Compound  Symmetry  Case  Functional  Density of states within about 0.4 eV of the Fermi level [states/eV per atom]
Rh2AgZn3  Cmmm  -  r2SCAN+D3(BJ)+SOC  0.209
Mo  Im-3m  Sr substituting for Mo, 6.25% Sr  WC  0.657
triclinic Sr3Zn8Ga3  P-1  neutral V_Zn defect (6-fold site), 28 atoms/cell  r²SCAN  0.405
cubic AgCu4Bi  F-43m  Pd_Cu defect, substituted fraction x = 1/16  HSE  0.216